yttrium nickel carbide (YNiC<sub>2</sub>) (Amm2) was studied in DFT-LDA (remark: doubtful: it includes the strain energy of another functional's geometry), where its formation enthalpy equals -0.41 eV per atom.
Within DFT (r2SCAN), copper silver gallium oxide (CuAgGa<sub>2</sub>O<sub>4</sub>) (P2/m) is found to have a formation enthalpy of -1.48 eV per atom.
Within SevenNet-0 (machine-learned potential), intermetallic NiCu<sub>2</sub>Al (F-43m) is found to have a formation enthalpy of -0.29 eV per atom.
lithium thallium chloride (Li<sub>2</sub>TlCl<sub>3</sub>) (Immm) was studied in PET-MAD-S 1.6 (machine-learned potential), where its formation enthalpy equals -1.78 eV per atom.
intermetallic CaMg<sub>3</sub>Sc<sub>2</sub>Ag<sub>6</sub> (I4mm) was studied in DFT (PBEsol), where its formation enthalpy equals -0.26 eV per atom.
Within OFR2, intermetallic CaLiPb (I4/mmm) is found to have a formation enthalpy of -0.44 eV per atom.
Within rev-vdW-DF2, Rb2LiN (P-4m2) is found to have a formation enthalpy of 0.48 eV per atom.
Within DFT-LDA, AuCs<sub>5</sub>O<sub>2</sub>Te (P4/mmm) is found to have a formation enthalpy of -1.19 eV per atom.